DFT results

- Cd2SnO4 (space group Pbam, no. 55), +0.75% uniaxial strain along [001]: PET-MAD-S 1.6+D3(BJ) (machine-learned potential) strain energy 0.454 meV/atom, longitudinal stress in uniaxial tension (+) or compression (−) 1.553 GPa
- CuPt-ordered Ga2AsSb (space group R3m), -1.5% biaxial strain in the (0001) plane: r²SCAN relative change in the (0001) interplanar spacing 0.668 %
- Cd4MgS5 (space group R3m, no. 160): PET-OMat-S (machine-learned potential) B_0 54 GPa
- SrAuSn (space group P4/nmm, no. 129): GGA-PBEsol resistivity–mean free path product in the basal plane 12.95 10⁻¹⁶ Ω m², ρλ along the c-axis 69.80 10⁻¹⁶ Ω m², Hill-averaged Poisson ratio 0.315, isotropic aggregate V_P 2.974 km s⁻¹, isotropic aggregate V_S 1.544 km s⁻¹, elastic Debye temperature θ_D 170.4 K
- TaHfWMo (space group F-43m): HSE (remark: doubtful: it includes the strain energy of another functional's geometry) formation enthalpy 0.07 eV atom⁻¹
- WFe2 (space group Fd-3m, no. 227): r²SCAN cell volume per atom 12.8 Å³ per atom
- Bi2TlO4F (space group C2/m, no. 12): PBE0 calculated band-gap energy 3.33 eV
- MgZn2F6 (space group P-31m, no. 162), at 4 GPa: GGA-PBEsol cell volume per atom 10.8 Å³ per atom
- NaAgLiSb (space group P63mc, no. 186): PET-OMat-S (machine-learned potential) (remark: without LO-TO splitting) top zone-centre optical mode 314 1/cm
- Ag8SF6 (space group R-3, no. 148): GGA-PBEsol (remark: doubtful: the gap is so narrow that the bands may be crossed or inverted) calculated lowest direct band-gap energy E_dir 0.279 eV
- Cs2LiAgThO4 (space group Cm): r2SCAN+D4 cell volume per atom 18.9 Å³ per atom
- KZnAs (space group P63/mmc): GAM formation enthalpy -0.28 eV atom⁻¹